Calculated properties

ωB97M-V//ωB97X-D3(BJ) predicts that the gas-phase dissociation SnH2(OH2)⁺ (in loosely held pieces) → SnH(OH2)⁺ + H (remark: not checked against measurements) has a 0 K dissociation energy of 1.83 eV.

RPBE//rev-vdW-DF2 predicts that the formation of Al(N(CH3)3)* and H* from AlH(N(CH3)3)* on the IrAl(110) surface terminated by Al and Ir atoms (remark: this method puts whole depositions too far uphill; a bond is so stretched that an adsorbate may be little more than its pieces) has a ΔE_rxn (species adsorbed separately) of -0.35 eV.

r2SCAN+rVV10//rev-vdW-DF2 predicts that the reaction TaBr5(g) + 9/2 SiH3N(CH3)2(g) → TaSi2(s) + 9/2 CH3NCH2(g) + 5/2 SiBr2(g) + 9 H2(g) (remark: this method missed its lab check, putting depositions too far uphill) has an E_elec(products) − E_elec(reactants) of 9.84 eV, a Δ_rG at 200 °C, p_i = 1 bar for every gas of 2.22 eV, a Δ_rG at 300 °C, p_i = 1 bar for every gas of 0.88 eV and a Δ_rG at 400 °C, p_i = 1 bar for every gas of -0.48 eV.

rev-vdW-DF2 predicts that the reaction CH3NC* → CH2NC* + H* on Al/Rh-terminated RhAl(110) (remark: this method missed its lab check; the barrier may be too low, as DFT didn't follow the whole path) has an energy barrier for the surface reaction from the adsorbed initial state of 1.40 eV.

r2SCAN predicts that H at an interstitial site neighboring a Sc-for-Hf substitution in m-HfO2 (M_tot = 1 μ_B at q = -1, M_tot = 0 μ_B at q = -2) (remark: one charge is never the lowest (negative U); the pair isn't bound at some charges; one vibration describes it poorly; the host also self-traps holes; such values missed their lab check) has an emission bandwidth at 0 K for hole capture by a center of charge -2 of 0.48 eV.

PBEsol at r2SCAN's lattice predicts that H at an interstitial site neighboring an O vacancy in sinoite (Si2N2O) (Cs geometry, charge q = +1) (remark: the H fills the vacancy) has a mean H–Si distance (defect H to 2 Si neighbours) of 1.700 angstrom.

HSE06-D3(BJ)//r2SCAN+rVV10 with a ωB97M-V cluster correction predicts that the reaction Si4H10(g) → Si2H5* + Si2H5* (dissociative adsorption) at the two atoms of one dimer (bare Ge and bare Ge) on otherwise H-terminated Ge(001)-(2×1) (A = 2.56 nm² per surface cell) (remark: r2SCAN+rVV10 missed its lab check on barriers) has a transition-state energy relative to the adsorbed state of 0.30 eV, a ΔE_TS with reactants at infinite separation as reference of -0.53 eV, a backward reaction barrier of 2.08 eV and an energetic span δE, max(E_j − E_i) with state j after state i of 0.30 eV.

vdW-DF2 predicts that SiMe3(OH) adsorbed on bare TiN(100) (coverage 0.86 per nm², intact) has a d_min(O_ads-Ti_surf) of 2.31 angstrom.